Simulation summary

[DFT (r2SCAN)] FeMoPt2 (I4/mmm, No. 139): volume = 14.5 Å³/atom
[DFT (r2SCAN)] Cs2F12Hg3Rb (C2, No. 5): volume = 19.6 Å³/atom
[r2SCAN+rVV10] Cd2Cl7CsLi2 (I4/mmm, No. 139): volume = 23.7 Å³/atom
[DFT (r2SCAN)] Sc5Zn2Te (I4/mcm): volume = 21.2 Å³/atom